DFT results

Crystal & Space group & System & Theory & Remark & Result & measured \\
\hline
AlCu2InO4 & P-3m1 & (0001) plane strained biaxially by -2.4%, remaining dimensions unchanged & PBE+D3(BJ) & - & lowest optical phonon frequency at Γ (imaginary shown as negative) 19.79 cm-1 & - \\
Mg4As2S & P-6m2 & - & GGA-PBEsol & - & lowest optical phonon frequency at Γ (imaginary shown as negative) 28.17 cm-1 & - \\
Cs2HF & R-3m & -1.2% uniaxial deformation along [0001] & PET-OMAD-S+D3(BJ) (machine-learned potential) & - & lowest optical phonon frequency at Γ (imaginary shown as negative) 50.28 cm-1 & - \\
hexagonal close-packed Sm & - & - & GGA-PBEsol & - & lowest optical phonon frequency at Γ (imaginary shown as negative) 42.57 cm-1 & - \\
B2NP & R3m & -1% biaxial strain in the (0001) plane & GGA-PBE & - & lowest optical phonon frequency at Γ (imaginary shown as negative) 302.0 cm-1 & - \\
calcite-type AlBO3 & R-3c & - & GGA-PBEsol & - & lowest optical phonon frequency at Γ (imaginary shown as negative) 314.1 cm-1; ⟨ε_∞⟩ 3.250; isotropically averaged refractive index n(λ → ∞) 1.803; birefringence Δn (n_e − n_o) -0.082 & - \\
ordered PbS0.5Se0.5 & R-3m & -1.5% (0001) biaxial strain & PET-MAD-S 1.6 (machine-learned potential) & - & lowest optical phonon frequency at Γ (imaginary shown as negative) 47.17 cm-1 & - \\
Mg2Pb & Fm-3m & -2% uniaxial strain along [110] & EAM (force field) & - & lowest optical phonon frequency at Γ (imaginary shown as negative) 152.3 cm-1 & - \\
WSe2 & - & atomically thin sheet & GGA-PBEsol & - & lowest optical phonon frequency at Γ (imaginary shown as negative) 171.3 cm-1 & - \\
PtPdGa2 & P4/mmm & - & PET-OMat-S (machine-learned potential) & - & lowest optical phonon frequency at Γ (imaginary shown as negative) 39.90 cm-1 & - \\
Mn3Ag2Cu5 & P4/mmm & - & MACE-MPA-0 (machine-learned potential) & - & lowest optical phonon frequency at Γ (imaginary shown as negative) 55.19 cm-1 & - \\
4H-Ge & P63/mmc & sheared by +3.38% between the [1-100] and [0001] axes & GFN1-xTB (tight binding) & - & lowest optical phonon frequency at Γ (imaginary shown as negative) 41.08 cm-1 & - \\
ordered In0.5Ga0.5Te & P4/mmm & - & RPBE & - & lowest optical phonon frequency at Γ (imaginary shown as negative) -44.32 cm-1 & - \\
In2GaP2As & P-3m1 & - & PET-MAD-S 1.6 (machine-learned potential) & - & lowest optical phonon frequency at Γ (imaginary shown as negative) 56.81 cm-1 & - \\
MoCu2Al & P4/mmm & - & MACE-MPA-0 (machine-learned potential) & - & lowest optical phonon frequency at Γ (imaginary shown as negative) 125.5 cm-1 & - \\
WMoN2 & P-3m1 & - & PET-OMat-S (machine-learned potential) & - & lowest optical phonon frequency at Γ (imaginary shown as negative) 131.2 cm-1 & - \\
ScGe2SbTe5 & P3m1 & - & rVV10 & - & lowest optical phonon frequency at Γ (imaginary shown as negative) 11.09 cm-1 & - \\
K2GeBr6 & Fm-3m & - & PET-OMat-S (machine-learned potential) & - & lowest optical phonon frequency at Γ (imaginary shown as negative) -28.41 cm-1 & - \\
LaYO3 & P-3m1 & +3.6% (0001) biaxial strain & r²SCAN & - & lowest optical phonon frequency at Γ (imaginary shown as negative) 75.08 cm-1; ⟨ε_∞⟩ 4.380; isotropically averaged refractive index n(λ → ∞) 2.093; birefringence Δn (n_e − n_o) 0.001 & - \\
Ba2VTaO6 & P4/mmm & - & MACE-MPA-0 (machine-learned potential) & - & lowest optical phonon frequency at Γ (imaginary shown as negative) 73.15 cm-1 & - \\
ordered ZnS0.5Se0.5 & P3m1 & +4.5% (0001) biaxial strain & GGA-PBEsol & - & lowest optical phonon frequency at Γ (imaginary shown as negative) 33.18 cm-1 & - \\
wolframite NiWO4 & - & +1% uniaxial deformation along [100] & SevenNet-l3i5 (machine-learned potential) & not the ground state & lowest optical phonon frequency at Γ (imaginary shown as negative) 93.72 cm-1 & - \\
TiTaRuAl & P4mm & - & GGA-PBEsol & - & lowest optical phonon frequency at Γ (imaginary shown as negative) 127.5 cm-1 & - \\
B1 AgCl & - & +3% uniaxial deformation along [001] & r²SCAN & - & lowest optical phonon frequency at Γ (imaginary shown as negative) 77.49 cm-1; ⟨ε_∞⟩ 4.489 & unstrained AgCl (NaCl type, Fm-3m): electronic permittivity 4.04 \\
WMoS2Se2 & - & sheet, +0.75% biaxial strain in its plane & PET-OMat-S (machine-learned potential) & - & lowest optical phonon frequency at Γ (imaginary shown as negative) 111.4 cm-1 & - \\
β-Si3N4 & P63/m & -3% uniaxial strain along [1-100] & r²SCAN & - & lowest optical phonon frequency at Γ (imaginary shown as negative) 173.6 cm-1 & - \\
2H-GaSb & - & 0.5 GPa & MACE-MPA-0 (machine-learned potential) & - & lowest optical phonon frequency at Γ (imaginary shown as negative) 46.96 cm-1 & - \\
HfZr2VN4 & P4mm & - & MACE-MPA-0 (machine-learned potential) & - & lowest optical phonon frequency at Γ (imaginary shown as negative) 91.00 cm-1 & - \\
HfMoTi2O8 & Pmmm & - & PET-OMat-S (machine-learned potential) & - & lowest optical phonon frequency at Γ (imaginary shown as negative) -510.2 cm-1 & - \\
Cd2Mg2S3Te & P3m1 & - & PET-OMat-S (machine-learned potential) & - & lowest optical phonon frequency at Γ (imaginary shown as negative) 30.90 cm-1 & - \\
Sr4As2O & I4/mmm & - & MACE-MPA-0 (machine-learned potential) & - & lowest optical phonon frequency at Γ (imaginary shown as negative) 57.40 cm-1 & - \\
SnGe3 & P-4m2 & +2% biaxial strain in the (100) plane, other dimensions held & GGA-PBE & - & lowest optical phonon frequency at Γ (imaginary shown as negative) 62.61 cm-1 & - \\